DFT results

r2SCAN meta-GGA gives La2Br4ICl in Amm2 (4 GPa) a longest distance from Cl to its first shell of neighbours of 2.851 Å and a change in volume of -15.24 %.
MACE-MPA-0 (machine-learned potential) predicts that NaGaSnO4 in I-4 has a bulk modulus of 43 GPa.
DFT (PBEsol) gives Ta2Ni4Al5Ge in I4/mmm a longitudinal speed of sound in a polycrystal of 5.734 km/s, a transverse speed of sound in a polycrystal of 3.047 km/s and an elastic Debye temperature of 428.1 K.
DFT (PBEsol) gives CsMg2GaSe4 in I-42m a volume of 28 Å³ per atom.